crystal, space group, system, method, remark, result
Se vacancy with added 2 F near the interface of amorphous Al2O3 on monolayer WSe2, -, "1.6 Å from interface 1, on the WSe2 monolayer side", HISS, one site in one model; includes a wider rearrangement of the stack; not checked against measurements, "passivation ΔE referenced to molecular F2, midgap Fermi level of single-layer WSe2, negative if exothermic -7.75 eV; passivation reaction energy (negative if exothermic) from 2 HF, releasing H2 (Fermi level at mid-gap of monolayer WSe2) -1.66 eV"
alpha-quartz SiO2, P3221, "interstitial Ir, charge +2, spin 1/2, about C1 symmetry", PBEsol on HSE06 geometries, -, total spin-up minus spin-down population of the Ir atoms 0.80 electrons; total spin-up minus spin-down population of the O atoms 0.20 electrons; total spin-up minus spin-down population of the Si atoms 0.01 electrons
F/Pd(111) with 15.3 F atoms nm⁻² adsorbed on the originally clean surface, -, surface area of 0.79 nm² per cell, rev-vdW-DF2//r2SCAN+rVV10, "a rebuilt layer, which a real surface needn't reach; its electronic state is in doubt; r2SCAN+rVV10 missed its lab check on level shifts; r2SCAN+rVV10's magnetism here may be an artefact", φ 6.67 eV; work function shift with respect to the unmodified surface 1.17 eV
cubic cobalt metal, "Fm-3m, cubic", "freestanding 2.94 nm (100) film, number of atomic layers N = 17", DFT (PBEsol), a lower magnetic state may have been missed, N(EF) 1.16 states/(eV atom)
SiBr3Cl* → SiBr3* + Cl* on the Sc/Si-terminated ScSi(010) surface (lattice constants c < a < b), -, -, harmonic transition-state theory on RPBE//rev-vdW-DF2, "the path may rise further; it probably has a faster way to split; only an estimate, as no saddle converged; further bonds break past the saddle", "base-10 logarithm of the forward reaction rate constant in s⁻¹ at 200 °C 12.2; base-10 logarithm of the forward reaction rate constant in s⁻¹ at 300 °C 12.2; base-10 logarithm of the forward reaction rate constant in s⁻¹ at 400 °C 12.2; log₁₀(k_−1/s⁻¹), reverse step, per site with θ = 1 for each reacting adsorbate, T = 300 °C -0.2; log10 of the reactive uptake coefficient per gas-surface collision at T = 300 °C 0.0"
beta-gallium sesquioxide, -, "point defect As_i, +5 charge state, 1 × 10²⁰ defects per cm³, excluding scattering by free carriers, isotropic average", PBEsol (partly with r2SCAN force constants) + T-matrix and Boltzmann transport, the same calculation in r2SCAN missed its lab check on dopants that give free carriers; the defect's scattering is probably a little low, "kL (T = 300 K, boundary scattering length 20 nm) 3.80 W/m-K; kL (T = 300 K, boundary scattering length 100 nm) 5.44 W/m-K; kL (T = 300 K, boundary scattering length 1000 nm) 8.13 W/m-K"
"aqueous conversion of [Co(C6H12NO4)(H2O)2]⁺ (distorted octahedral, quartet, ligand bound by 2 alcohol OH, 1 amine N and 1 carboxyl O, protonated at coordinated alcohol O ×2) to [Co(C6H12NO4)(H2O)]⁺ (trigonal bipyramidal, quartet, ligand bound by 2 alcohol OH, 1 amine N and 1 carboxyl O, protonated at coordinated alcohol O ×2)", -, "balanced by liquid water; ligand, in any protonation state: bicinate", PBE0-D3(BJ)/SMD//B3LYP-D4 with no outer waters, not checked against measurements, change in standard Gibbs free energy at 25 °C 4.9 kJ mol⁻¹
a-Al2O3/a-InGaZnO4 stack, -, O atom (bonded to 3 Al at 1.73 to 1.93 Å; 2.2 Å from the defect's centre; 2.3 Å into the amorphous Al2O3 from the interface) at an O vacancy (charge +2; 0.4 Å into the amorphous Al2O3 from the interface) in a stack, PBEsol ΔSCF on HSE06 geometries, atoms' shifts narrowly missed their lab check; one small model of the interface; includes a wider rearrangement of the stack; an unsure alignment; atoms move off their sites, "ΔBE(O 1s) vs. the interior mean of defect-free amorphous Al2O3 0.59 eV; O 1s core-level shift in the initial-state approximation, relative to the average for atoms inside the amorphous Al2O3 in the absence of the defect 0.67 eV; ΔBE(O 1s), final-state component, w.r.t. avg. BE inside defect-free a-Al2O3 -0.08 eV"
first transition state encountered when aqueous F⁻ breaks the Al-N bond of Al(NH2)2(NH3)-NHAl(NH2)2(NH3) (a cluster representing AlN), -, "3 further explicit waters, etchant at 1 mol/L, a path on which the metal first binds the new group; at this point: Al-F forms", ωB97M-V/SMD//B3LYP-D4, -, Al-N Wiberg bond order (bond to the leaving group) 0.49; IAO partial charge of the central Al 1.40 e; leaving N atom charge (IAO) -1.02 e; Al-F WBO (bond being formed) 0.14
gas-phase abstraction Rh(C2H4)2(acac) + O → Rh(CH3C(O)CHC(CH2)O)(C2H4)2 + OH, -, acac: acetylacetonate, transition-state theory with Eckart tunneling on ωB97M-V//ωB97X-D3(BJ), not checked against measurements, high-pressure-limit log₁₀(reaction efficiency per collision) at 100 °C -4.8; high-pressure-limit log₁₀(reaction efficiency per collision) at 200 °C -4.5; high-pressure-limit log₁₀(reaction efficiency per collision) at 300 °C -4.2; high-pressure-limit log₁₀(reaction efficiency per collision) at 400 °C -3.9
orthorhombic titanium disilicide, "Cmcm, orthorhombic", "one Cl atom captured by the Ti monovacancy, Cl in 8-fold Si coordination", r2SCAN meta-GGA, -, "energy quantum of the softest of the three localised chlorine vibrations with the host held fixed 21 meV; Cl vibrational energy ħω (middle of three modes, frozen host lattice) 22 meV; energy of the highest of the three local vibrational modes of Cl in a frozen host lattice 30 meV"
reaction HfCp2Cl2* → Hf(cyclo[CCHCHCHCH])CpCl2* + H* on Si-terminated HfSi(210) (axes b < c < a), -, -, harmonic transition-state theory on rev-vdW-DF2, this method missed its lab check on barriers, base-10 logarithm of the forward reaction rate constant in s⁻¹ at 200 °C 6.2; base-10 logarithm of the forward reaction rate constant in s⁻¹ at 300 °C 7.3; base-10 logarithm of the forward reaction rate constant in s⁻¹ at 400 °C 8.1; log10 of the reactive uptake coefficient per gas-surface collision at T = 300 °C 0.0
bare AlN(10-10) surface, -, "surface Al atom (bonded to 3 N, and to O of the adsorbate; level with the adsorbate-free surface's top heavy atom; Al-N 1.78 to 1.92 Å, Al-adsorbate O 1.82 Å) beside intact adsorbed W(CO)6, 1.08 nm⁻² coverage", HSE06 ΔSCF on r2SCAN+rVV10 geometries, "its lab check passed, but had no case like this; at best metastable, as a reacted form is lower; a bond of the surface opens", Al 2p3/2 BE shift from the substrate signal 0.07 eV
P migration toward the surface in the Al-terminated γ-TiAl(110) slab, -, "indices of the four-atom cell, 1.5 P atoms/nm², from its most stable site 2.15 to 5 Å deep to that up to 2.15 Å deep", rev-vdW-DF2, "not checked against measurements; metastable, as a structure with a displaced host atom lies over 1 eV lower; a whole plane shifted sideways, so it may depend on the slab's size; not the effective barrier, as the route passes a lower minimum that would trap the atom", "saddle-point energy relative to the initial site, ZPE not included 1.46 eV"
hafnium zirconate, "Pc, monoclinic", "(Ta_Hf–Y_Hf) defect complex, polar orthorhombic phase, Hf and Zr in alternate (001) planes, charge +1, spin 1/2, about C1 symmetry, nucleus: Hf with 7 O at 2.03 to 2.22 Å, 2.21 Å from the atom with the most spin", PBEsol on HSE06 geometries, "a lower, rearranged state exists", Voronoi spin population of the atom -0.011 electrons
the reaction BH2N(C(CH3)(NCH3))(CH3)* → Me-amd* + BH2* on Ni(111), -, "Me-amd: N,N'-dimethylacetamidinate", harmonic transition-state theory on RPBE//rev-vdW-DF2, "a lower, chelated state may have been missed", base-10 logarithm of the forward reaction rate constant in s⁻¹ at 200 °C 5.1; base-10 logarithm of the forward reaction rate constant in s⁻¹ at 300 °C 6.6; base-10 logarithm of the forward reaction rate constant in s⁻¹ at 400 °C 7.6
gaseous ZnMe(OPh), -, name: methyl(phenoxo)zinc, binary-encounter-Bethe (BEB) theory on Hartree-Fock orbitals with an ωB97M-V threshold, this method missed its lab check, peak electron-impact total ionization cross section (TICS) 19.3 Å²
molybdenite (moly disulfide), "P63/mmc, hexagonal", "(N_S–Se_S) defect complex, 2H polytype, at the measured lattice, charge 0, C1 symmetry, local vibrational mode: the 3rd highest of 4", HSE06 hybrid DFT, -, harm. freq. 561 cm-1
W2C, P-31m, "Cl trapped at a vacancy of W, Cl next to 3 W and 5 C, host C displaced off the lattice sites", r2SCAN meta-GGA, not checked against measurements, vacancy trapping energy of interstitial chlorine neglecting zero-point energy (positive when trapping is favorable) 3.81 eV; ZPE-corrected binding energy of interstitial chlorine to the vacancy (positive for attraction) 3.79 eV
body-centered tetragonal niobium(IV) oxide, "I41/a, tetragonal", "point defect F_O, Wyckoff position 16f, coordinated by 3 Nb at 2.08 Å on average", HSE06 hybrid DFT, -, "nearest-neighbour F–Nb distance, charge state +1 2.12 Å; F dopant offset from the lattice site at q = +1 0.03 Å; nearest-neighbour F–Nb distance, charge state 0 2.14 Å; F dopant offset from the lattice site at q = 0 0.07 Å"
a-In-Zn-O (cation ratio In:Zn = 5:1), -, "In atom (bonded to 5 O; 3.31 Å from the defect) at an O vacancy holding one H (charge +1; as H on metal; the missing O was bonded to 2 In and 1 Zn; nearest metals Zn at 1.9 Å, In at 2.2 Å, In at 2.5 Å, Zn at 3.2 Å and In at 3.2 Å)", HSE06 on r2SCAN geometries, "such values missed their lab check, which had only other elements; a learned potential made the glass; the sign means little, as η is near 1", ¹¹⁵In nuclear quadrupole coupling constant (C_Q) 181 MHz
bare Cu(111), -, "C atom (bonded to 3 H and O; one of 3 alike) of intact adsorbed SiMe(OMe)3, coverage 1.14 per nm²", r2SCAN on r2SCAN+rVV10 geometries, -, "Bader atomic charge q(C) in the electronic ground state 0.38 e; Bader charge on C in the core-hole state, including the charge of the hole -0.64 e; extra electrons in the adsorbate's Bader volumes with the core hole relative to the ground state (overestimate of charge transfer) 0.41; spread of initial-state C 1s binding-energy shifts over like sites (maximum minus minimum) 0.19 eV"
amorphous HfO2 with 6.7 OH groups/nm², -, "Ta atom (bonded to 5 N, and to O of the surface) of intact adsorbed Ta(NMe2)5, 0.84 nm⁻² coverage", r2SCAN+rVV10, "one small patch, and a learned potential made the glass; a bond of the surface opens", shortest Ta–N bond length 2.02 Å; d_max(Ta–N) 2.34 Å; bond length between adsorbate Ta and surface O 2.05 Å; height h above the top non-H atom of the adsorbate-free slab 1.9 Å
tetragonal hafnium(IV) silicate, "I41/amd, tetragonal", "(P_Si–Vac_Hf) defect complex, charge 0, spin 1/2, about C1 symmetry, nucleus: Hf with 8 O at 2.10 to 2.27 Å, 4.55 Å from the atom with the most spin", HSE06 hybrid DFT, this charge is never the stable one, Voronoi spin population of the atom -0.001 electrons; integrated d spin density inside the atomic PAW sphere -0.001 electrons